{"compound": "CaSc4Zn5", "space_group": "P4/mmm", "system": "(101) surface, 6.6 Å film", "method": "HSE06", "density of states within about 0.2 eV of the Fermi energy [states/eV per atom]": 0.635}
{"compound": "indium bismuth oxide InBiO2", "space_group": "P63/mmc, hexagonal", "method": "HISS", "density of states within about 0.2 eV of the Fermi energy [states/eV per atom]": 0.113}
{"compound": "YNiZn3 intermetallic", "space_group": "P21/m, monoclinic", "system": "(0 1 0) face, 8.0 Å slab", "method": "r²SCAN+rVV10", "density of states within about 0.2 eV of the Fermi energy [states/eV per atom]": 0.543}
{"compound": "Pd4NiIn5", "space_group": "P4/mmm", "system": "(110) surface, 6.8 Å film", "method": "PBEsol", "density of states within about 0.2 eV of the Fermi energy [states/eV per atom]": 0.538}
{"compound": "LaAg2Zn", "space_group": "R-3m", "system": "(11-20) surface, 9.1 Å film", "method": "PBEsol", "density of states within about 0.2 eV of the Fermi energy [states/eV per atom]": 0.765}
{"compound": "LaRhCuZn intermetallic", "space_group": "R3m, rhombohedral", "method": "PBEsol", "density of states within about 0.2 eV of the Fermi energy [states/eV per atom]": 0.498, "average electron speed at the Fermi level [10⁵ m/s]": 4.221, "G_VRH [GPa]": 29.57, "Young's modulus (Voigt–Reuss–Hill average) [GPa]": 79.45, "elastic modulus C11 [GPa]": 135.9, "elastic modulus C12 [GPa]": 64.57}
{"compound": "NbV2Ga2 intermetallic", "space_group": "C2/m, monoclinic", "system": "(0 0 1) face, 14.5 Å slab", "method": "PBEsol", "density of states within about 0.2 eV of the Fermi energy [states/eV per atom]": 0.901}
{"compound": "Al8Si", "space_group": "I4/mmm", "system": "(101) surface, 10.8 Å film", "method": "r2SCAN", "remark": "doubtful", "density of states within about 0.2 eV of the Fermi energy [states/eV per atom]": 0.369}
{"compound": "MnHfSb2", "space_group": "P-3m1", "system": "(10-10) surface, 6.9 Å film", "method": "HSE12", "density of states within about 0.2 eV of the Fermi energy [states/eV per atom]": 0.324, "spin polarization P close to the Fermi level [%]": 11.68, "maximum spin magnetic moment on a single atom [Bohr magnetons]": 4.297}
{"compound": "Ca2Au2Al", "space_group": "C2/c", "method": "r2SCAN", "density of states within about 0.2 eV of the Fermi energy [states/eV per atom]": 0.521}
{"compound": "NiCu4 intermetallic", "space_group": "I4/mmm, tetragonal", "system": "(1 0 1) face, 5.0 Å slab", "method": "r2SCAN", "density of states within about 0.2 eV of the Fermi energy [states/eV per atom]": 0.675}
{"compound": "RhCoZnSn intermetallic", "space_group": "F-43m, cubic", "system": "(1 1 0) face, 4.3 Å slab", "method": "HISS", "density of states within about 0.2 eV of the Fermi energy [states/eV per atom]": 0.411, "spin polarization P close to the Fermi level [%]": 8.85, "maximum spin magnetic moment on a single atom [Bohr magnetons]": 1.981}
{"compound": "strontium aluminum hydride SrAl2H2", "space_group": "P-3m1, trigonal", "system": "(11-20) face, 13.5 Å slab", "method": "HSE06", "density of states within about 0.2 eV of the Fermi energy [states/eV per atom]": 0.183}
{"compound": "CaHf4Zn5 intermetallic", "space_group": "P4/mmm, tetragonal", "method": "HSE06", "density of states within about 0.2 eV of the Fermi energy [states/eV per atom]": 0.248}
{"compound": "YZn2Ga intermetallic", "space_group": "P63/mmc, hexagonal", "system": "(10-10) face, 11.1 Å slab", "method": "HSE06", "density of states within about 0.2 eV of the Fermi energy [states/eV per atom]": 0.270}
{"compound": "Sc4ZnC2Bi (11-20) surface", "space_group": "P-6m2, hexagonal", "system": "8.4 Å slab", "method": "TASK", "density of states within about 0.2 eV of the Fermi energy [states/eV per atom]": 0.513}